Calculations on MoNi2 intermetallic (Cmcm, no. 63) with DFT (r2SCAN) yield a formation energy from the elements of -0.03 eV/atom.
With DFT (LDA), we obtain for the gold indium telluride AuInTe2 (P1, no. 1) a formation energy from the elements of -0.12 eV/atom.
With DFT (LDA), we obtain for Zr3SiO8 (I-42m) (remark: doubtful: it includes the strain energy of another functional's geometry) a formation energy from the elements of -3.67 eV/atom.
With DFT (r2SCAN), we obtain for Pb2Si3Ge3 (Cm) a formation energy from the elements of 0.24 eV/atom.
With DFT (r2SCAN), we obtain for Cs2Bi2O5 (P1) a formation energy from the elements of -1.33 eV/atom.
Calculations on VMoPd intermetallic (P4/nmm, no. 129) with rMS-RPBEl yield a formation energy from the elements of -0.19 eV/atom.
With DFT (r2SCAN), we obtain for ZnIn2SiN4 (I-42m, no. 121) a formation energy from the elements of -0.47 eV/atom.
With BEEF-vdW, we obtain for In4SOTe4 (Imm2, no. 44) (remark: doubtful: it includes the strain energy of another functional's geometry) a formation energy from the elements of -0.41 eV/atom.
With optB88-vdW, we obtain for ordered Cd0.8Hg0.2Se (I-4m2, no. 119) (remark: doubtful: it includes the strain energy of another functional's geometry) a formation energy from the elements of -0.49 eV/atom.
With SCAN+rVV10, we obtain for CaLu2Au3 intermetallic (P4/mmm, no. 123) a formation energy from the elements of -1.06 eV/atom.
With PET-MAD-S 1.6 (machine-learned potential), we obtain for the indium gallium arsenide InGa6As7 (I-4m2, no. 119) a formation energy from the elements of -0.43 eV/atom.
Calculations on GeZr4S3Se7 (P3m1, no. 156) with r²SCAN+D3(BJ) yield a formation energy from the elements of -1.38 eV/atom.
Calculations on CaTlInBr2Cl2 (Cm, no. 8) with optPBE-vdW yield a formation energy from the elements of -1.70 eV/atom.
With PET-MAD-S 1.6 (machine-learned potential), we obtain for the barium silver gold antimonide Ba4AgAu3Sb4 (C2, no. 5) a formation energy from the elements of -1.01 eV/atom.
Calculations on Ti3Ir2AgGaAl2 (Amm2, no. 38) with DFT (r2SCAN) yield a formation energy from the elements of -0.66 eV/atom.
Calculations on TiCuCoAl intermetallic (F-43m, no. 216) with PET-OMat-S (machine-learned potential) yield a formation energy from the elements of -0.42 eV/atom.
Calculations on the sodium aluminum sulfide NaAlS2 (I-4m2, no. 119) with DFT (r2SCAN) yield a formation energy from the elements of -1.36 eV/atom.
Calculations on Ag2TeO4 (silver tellurate) (Fddd, no. 70) with DFT-PBEsol (remark: doubtful) yield a formation energy from the elements of -0.45 eV/atom.
Calculations on the francium platinum hydride FrPtH2 (Cmcm, no. 63) with r²SCAN+D3(BJ) yield a formation energy from the elements of -0.32 eV/atom.
With DFT (LDA), we obtain for Ba2Sr2AsSbI2 (P2/m) (remark: doubtful: it includes the strain energy of another functional's geometry) a formation energy from the elements of -1.53 eV/atom.
Calculations on CuSnSeS2 (C2/m, no. 12) with DFT (r2SCAN) (remark: doubtful: it includes the strain energy of another functional's geometry) yield a formation energy from the elements of -0.28 eV/atom.
With DFT-PBEsol, we obtain for BiSbIn2O6 (Pmn21) a formation energy from the elements of -1.40 eV/atom.
With PET-OMat-S (machine-learned potential), we obtain for LiInRuH6 (P312) a formation energy from the elements of -0.10 eV/atom.
Calculations on the titanium vanadium silicide Ti3VSi4 (Pmmm, no. 47) with hybrid DFT (HSE06) yield a formation energy from the elements of -0.52 eV/atom.
With DFT (LDA), we obtain for Al4PAs2Sb (I-4) a formation energy from the elements of -0.40 eV/atom.
Calculations on ordered Pt5Si0.5Ge0.5 (P-1, no. 2) with DFT (LDA) (remark: doubtful: it includes the strain energy of another functional's geometry) yield a formation energy from the elements of -0.20 eV/atom.
With hybrid DFT (HSE06), we obtain for W2IrRu intermetallic (P4/mmm, no. 123) a formation energy from the elements of -0.12 eV/atom.
Calculations on Hf3Mn2Pd intermetallic (P4/mmm, no. 123) with vdW-DF-C09 yield a formation energy from the elements of -0.38 eV/atom.
With DFT (r2SCAN), we obtain for SbAlNP (P2221, no. 17) a formation energy from the elements of -0.15 eV/atom.
Calculations on the indium gallium nitride In2Ga5N7 (R3m, no. 160) with hybrid DFT (HSE06) yield a formation energy from the elements of -0.30 eV/atom.
Calculations on LaPtZn intermetallic (P-6m2, no. 187) with DFT-PBEsol yield a formation energy from the elements of -0.81 eV/atom.
Calculations on ordered GaTe0.5Se0.5 (P4mm, no. 99) with hybrid DFT (HSE06) yield a formation energy from the elements of -0.30 eV/atom.